First-principles data

r2SCAN predicts that La(HCO2)3 (space group R3m) has a hydrostatic bulk modulus of 75.5 GPa.
r2SCAN predicts that Al2GeS4 (space group Cccm) has a hydrostatic bulk modulus of 45.6 GPa.
r2SCAN predicts that AgBSe2 (space group I-42d) has a hydrostatic bulk modulus of 78.1 GPa.
r2SCAN gives Ca5Ta4O15 (space group P-3c1) a hydrostatic bulk modulus of 154 GPa.
r2SCAN gives Cu3Al14S24 (space group Cm) a hydrostatic bulk modulus of 89.9 GPa.
r2SCAN gives In7IrTaO8 (space group F-43m) a hydrostatic bulk modulus of 114 GPa.
r2SCAN predicts that NaNbO3 (space group Pna2_1) has a hydrostatic bulk modulus of 105 GPa. Measurements on NaNbO3 (Pbcm) find a bulk modulus of 157.5 GPa (298 K).
r2SCAN gives LaBi2O4Se (space group P4/mmm) a hydrostatic bulk modulus of 54.3 GPa.
r2SCAN gives CaSiO3 (space group C2/m) a hydrostatic bulk modulus of 84.9 GPa. In the lab, CaSiO3 (perovskite, Pm-3m) shows a bulk modulus of 232 GPa (X-ray diffraction compression).
r2SCAN gives layered perovskite Li2SrTa2O7 (space group Cmcm) a hydrostatic bulk modulus of 111 GPa.
r2SCAN gives Na4Mg(SCN)6 (space group P-31c) a hydrostatic bulk modulus of 13.5 GPa.
r2SCAN predicts that Ba7Sc(BO3)6 (space group R-3) has a hydrostatic bulk modulus of 59.6 GPa.
r2SCAN predicts that RhPt2Au (space group R-3m) has a hydrostatic bulk modulus of 210 GPa.
r2SCAN gives PbPtTeO6 (space group P-31c) a hydrostatic bulk modulus of 100 GPa.
r2SCAN predicts that Nd2Ti2O7 (space group P2_1) has a hydrostatic bulk modulus of 154 GPa.
r2SCAN gives Y3CBi (space group Cmcm) a hydrostatic bulk modulus of 69.5 GPa.